Calculated properties

Q: What does RPBE on r2SCAN+rVV10 geometries give for a ferroelectric Pca2_1 ZrO2(111) film sandwiched between Ru(0001) electrodes under short-circuit conditions (6 cation planes thick, hcp Ru strained to fit the film, abrupt single-domain model, polarization counted from cubic fluorite, with 1/2 F added for each outermost cation at its top interface, polarized away from the top interface) (remark: the same calculation in HSE06 missed its lab check)?
A: The n-type SBH (polarization away from the interface) is 1.48 eV, the Φn (P pointing toward the interface) is 1.69 eV, the Schottky barrier for holes ΦBp (P away from the contact) is 2.47 eV and the p-type SBH (polarization into the interface) is 2.27 eV.

Task: estimate the PBEsol on r2SCAN+rVV10 geometries result for a polar Pca2_1 Hf0.5Zr0.5O2(001) slab between the B faces of two ZrB2(0001) electrodes shorted together (8 cation planes in the ordered alloy film, lattice mismatch taken up by straining the AlB2-type ZrB2, sharp-interface monodomain model, polarization relative to the cubic fluorite parent) (remark: the same calculation in HSE06 missed its lab check).
Answer: Φn (P pointing toward the interface) 2.34 eV and p-type SBH (polarization into the interface) 1.74 eV

Q: What does PBEsol on r2SCAN+rVV10 geometries give for a polar Pca2_1 Hf0.5Zr0.5O2(001) slab between the Ti faces of two TiN(111) electrodes shorted together (8 cation planes thick, ordered alloy, rock-salt TiN strained to fit the film, single domain, polarization counted from cubic fluorite, with Sn in place of all the outermost cations at its top interface, polarized away from the top interface) (remark: the same calculation in HSE06 missed its lab check; an interface reacted; the film became distorted at an interface)?
A: The n-type SBH (polarization away from the interface) is 2.34 eV, the Φn (P pointing toward the interface) is 0.52 eV, the Schottky barrier for holes ΦBp (P away from the contact) is 1.68 eV and the p-type SBH (polarization into the interface) is 3.50 eV.

Q: What does RPBE on r2SCAN+rVV10 geometries give for a shorted capacitor of polar (Pca21) ZrO2 (001) between W(110) electrodes (8 cation planes thick, bcc W strained to fit the film, abrupt single-domain model, polarization counted from cubic fluorite, with 1 O removed for each outermost cation at its top interface, polarized away from the top interface) (remark: the same calculation in HSE06 missed its lab check)?
A: The n-type SBH (polarization away from the interface) is 1.11 eV, the Φn (P pointing toward the interface) is 1.70 eV, the Schottky barrier for holes ΦBp (P away from the contact) is 2.84 eV and the p-type SBH (polarization into the interface) is 2.25 eV.

Q: What does r2SCAN+rVV10 give for a parallel-plate capacitor of wurtzite-type Al0.86Sc0.14N(0001) with both Ta(111) plates grounded (8-cation-plane alloy film, zigzag-chain minority-cation order, Ta (bcc) strained to match, abrupt contacts, single-domain state) (remark: the same calculation in HSE06 missed its lab check; an electrode reconstructed)?
A: The n-type SBH (polarization away from the interface) is 1.64 eV, the Φn (P pointing toward the interface) is 1.58 eV, the Schottky barrier for holes ΦBp (P away from the contact) is 2.12 eV and the p-type SBH (polarization into the interface) is 2.18 eV.

Q: What does r2SCAN+rVV10 give for a shorted capacitor of monoclinic (P21/c) ZrO2 (001) between RuAl(110) electrodes (8 cation planes thick, clamped to the polar phase's lattice, twofold axis a along the polar phase's long axis, CsCl-type RuAl strained to fit the film, abrupt single-domain model) (remark: the same calculation in HSE06 missed its lab check)?
A: The mean electron SBH of the two contacts is 1.10 eV and the average p-type Schottky barrier height of the two interfaces is 3.08 eV.

Q: What does PBEsol on r2SCAN+rVV10 geometries give for a short-circuited TaC(111)/Zn0.67Mg0.33O(0001)/TaC(111) capacitor with a wurtzite film and Ta-terminated electrodes (8 cation layers thick, ordered alloy with zigzag minority-cation chains, rock-salt TaC strained to match the film, single domain) (remark: the same calculation in HSE06 missed its lab check; an interface reacted; a band edge is near the Fermi level in r2SCAN+rVV10, so carriers may spill into the film)?
A: The n-type SBH (polarization away from the interface) is -0.25 eV, the Φn (P pointing toward the interface) is -0.47 eV, the Schottky barrier for holes ΦBp (P away from the contact) is 1.88 eV and the p-type SBH (polarization into the interface) is 2.10 eV.

Task: estimate the RPBE on r2SCAN+rVV10 geometries result for FE Hf0.5Zr0.5O2(111) (Pca2_1) between (111)-oriented platinum plates with no voltage across them (6 cation planes thick, ordered alloy, fcc Pt strained to fit the film, abrupt single-domain model, polarization counted from cubic fluorite, with Y in place of all the outermost cations and 1/2 O removed for each outermost cation at its top interface, polarized toward the top interface) (remark: the same calculation in HSE06 missed its lab check; an electrode reconstructed).
Answer: n-type SBH (polarization away from the interface) 2.13 eV, Φn (P pointing toward the interface) 2.47 eV, Schottky barrier for holes ΦBp (P away from the contact) 1.94 eV and p-type SBH (polarization into the interface) 1.60 eV

Task: estimate the LDA on r2SCAN+rVV10 geometries result for a capacitor stack at 0 V (film: wurtzite AlN (0001), both electrodes: Ru (0001)) (8 cation planes thick, hcp Ru strained to fit the film, abrupt single-domain model, with 1/3 H added for each outermost cation at its top interface, polarized away from the top interface) (remark: the same calculation in HSE06 missed its lab check; sensitive to the k-mesh).
Answer: n-type SBH (polarization away from the interface) 2.67 eV, Φn (P pointing toward the interface) 2.80 eV, Schottky barrier for holes ΦBp (P away from the contact) 1.66 eV and p-type SBH (polarization into the interface) 1.52 eV

Q: What does r2SCAN+rVV10 give for a short-circuited capacitor of tetragonal P4mm PbTiO3(001) with VN(001) electrodes (16 cation planes thick, ending in TiO2 below and PbO above, rock-salt VN strained to fit the film, abrupt single-domain model, polarized away from the top interface) (remark: the same calculation in HSE06 missed its lab check; the electrode is strained by up to 5.3%; sensitive to the k-mesh; carriers spilled into the film in r2SCAN+rVV10, so barriers and fields reflect a pinned band edge, not the interface)?
A: The n-type SBH (polarization away from the interface) is -0.16 eV, the Φn (P pointing toward the interface) is -0.22 eV, the Schottky barrier for holes ΦBp (P away from the contact) is 2.17 eV and the p-type SBH (polarization into the interface) is 2.23 eV.

Task: estimate the PBEsol in Quantum ESPRESSO on r2SCAN+rVV10 geometries result for a polar o-phase (Pca21) ZrO2(001) capacitor with LaO-terminated LaNiO3(001) top and bottom electrodes shorted together (8 cation planes, electrodes of cubic perovskite LaNiO3 strained to the film lattice, abrupt interfaces and one polar domain, P referenced to centrosymmetric cubic fluorite) (remark: the same calculation in HSE06 missed its lab check; the electrode is strained by up to 5.7%; an electrode reconstructed).
Answer: n-type SBH (polarization away from the interface) 2.48 eV, Φn (P pointing toward the interface) 2.14 eV, Schottky barrier for holes ΦBp (P away from the contact) 1.34 eV and p-type SBH (polarization into the interface) 1.67 eV

Task: estimate the LDA on r2SCAN+rVV10 geometries result for a short-circuited capacitor of tetragonal P4mm PbTiO3 (001) between a SrO-terminated SrRuO3(001) bottom electrode and an Al(001) top electrode (N = 17 cation planes, TiO2 termination, cubic-perovskite SrRuO3 and fcc Al strained into registry with the film, abrupt monodomain model, P down obtained spontaneously from P up) (remark: the same calculation in HSE06 missed its lab check; an electrode reconstructed; carriers spilled into the film in r2SCAN+rVV10, so barriers and fields reflect a pinned band edge, not the interface).
Answer: n-type SBH (polarization away from the interface) -0.16 eV, Φn (P pointing toward the interface) -0.17 eV, Schottky barrier for holes ΦBp (P away from the contact) 1.75 eV and p-type SBH (polarization into the interface) 1.76 eV